{"formula": "ordered WSe1.75S0.25", "sg": "Cm", "xc": "OFR2", "remark": "doubtful: it includes the strain energy of another functional's geometry", "energy of mixing from WSe2 and WS2 in the P63/mmc structure [meV/atom]": 2.495}